Mo(110), with half a layer of O in threefold hollows (2×1), surface Mo atom (bonded to 2 O and 10 Mo, and to Cl of the adsorbate; 1.1 Å below the adsorbate-free surface's top heavy atom; one of 2 alike) beside the adsorbed product of the step TiCl4 → TiCl3* + Cl*, coverage 0.89 per nm² by RPBE ΔSCF on r2SCAN+rVV10 geometries (remark: its lab check passed, but had no case like this; the product may have lower forms) => Mo 3d5/2 core-level binding energy relative to EF (calibrated against one experimental peak) 228.29 eV, Mo 3d5/2 binding energy shift relative to the substrate peak 0.39 eV